compound & functional & remark & result \\
\hline
PdS2/SnS2 heterobilayer & HSE06 with r²SCAN's spin-orbit shift & - & calculated band gap E_g of SnS2 2.46 eV; calculated band gap E_g of PdS2 2.21 eV \\
BiOCl on MoS2 & HSE06 with r²SCAN's spin-orbit shift & - & calculated band gap E_g of MoS2 2.07 eV; calculated band gap E_g of BiOCl 3.51 eV \\
MoTe2/PtSe2 heterobilayer & HSE06 with r²SCAN's spin-orbit shift & - & calculated band gap E_g of PtSe2 1.74 eV; calculated band gap E_g of MoTe2 1.37 eV \\
BiClTe/BiOI heterobilayer & HSE06 with r²SCAN's spin-orbit shift & - & calculated band gap E_g of BiOI 2.01 eV; calculated band gap E_g of BiClTe 1.54 eV \\
Mo0.75W0.25S2/PtSe2 heterobilayer & HSE06 with r²SCAN's spin-orbit shift & - & calculated band gap E_g of PtSe2 1.74 eV; calculated band gap E_g of Mo0.75W0.25S2 2.06 eV \\
SrFI on ZrSe2 & HSE06 with r²SCAN's spin-orbit shift & - & calculated band gap E_g of ZrSe2 1.08 eV; calculated band gap E_g of SrFI 5.42 eV \\
WTeSe on MgAl2Se4 & HSE06 with r²SCAN's spin-orbit shift & - & calculated band gap E_g of MgAl2Se4 2.10 eV; calculated band gap E_g of WTeSe 1.49 eV \\
SnS/HfS2 heterobilayer & HSE06 with r²SCAN's spin-orbit shift & - & calculated band gap E_g of HfS2 2.01 eV; calculated band gap E_g of SnS 2.13 eV \\
Bi2Te2Se/HfSSe heterobilayer & HSE06 with r²SCAN's spin-orbit shift & - & calculated band gap E_g of HfSSe 1.41 eV \\
SnS on Cu2WS4 & HSE06 with r²SCAN's spin-orbit shift & - & calculated band gap E_g of Cu2WS4 2.48 eV; calculated band gap E_g of SnS 2.13 eV \\
InOCl/CdI2 heterobilayer & HSE06 with r²SCAN's spin-orbit shift & - & calculated band gap E_g of CdI2 3.12 eV; calculated band gap E_g of InOCl 4.25 eV \\
Mo0.75W0.25Te2 on WTe2 & HSE06 with r²SCAN's spin-orbit shift & - & calculated band gap E_g of WTe2 1.14 eV; calculated band gap E_g of Mo0.75W0.25Te2 1.33 eV \\
antimonene on BiTeCl & HSE06 with r²SCAN's spin-orbit shift & unreliable, as it has next to no gap & calculated band gap E_g of BiTeCl 1.54 eV; calculated band gap E_g of antimonene 1.47 eV \\
YOBr on HfS3 & HSE06 with r²SCAN's spin-orbit shift & - & calculated band gap E_g of HfS3 1.94 eV; calculated band gap E_g of YOBr 5.89 eV \\
CaI2/WS2 heterobilayer & HSE06 with r²SCAN's spin-orbit shift & - & calculated band gap E_g of WS2 2.04 eV; calculated band gap E_g of CaI2 4.65 eV \\
ZrSe3/phosphorene heterobilayer & HSE06 with r²SCAN's spin-orbit shift & - & calculated band gap E_g of phosphorene 1.55 eV; calculated band gap E_g of ZrSe3 1.22 eV \\